Simulation summary

r²SCAN+rVV10 run on bare Rh(111) slab, O atom (in CO; bonded to C; one of 2 alike) of reacted dicobalt hexacarbonyl tert-butylacetylene (split into C10H10Co2O4 (on Rh) and 2 × CO (on Rh)), surface coverage 1.01 nm⁻² (remark: other products may be lower) finished: oxygen–carbon bond length = 1.18 Å, z − z(top heavy atom of the adsorbate-free surface) = 2.6 Å
r²SCAN+rVV10 run on clean CoSi₂(111) with the surface stacking sequence Si/Co/Si, O atom (bonded to C; one of 4 alike) of intact adsorbed W(CO)6, surface coverage 0.91 nm⁻² (remark: partly dissociated, with a bond stretched by over 18%; at best metastable, as a reacted form is lower) finished: oxygen–carbon bond length = 1.15 Å, z − z(top heavy atom of the adsorbate-free surface) = 3.0 Å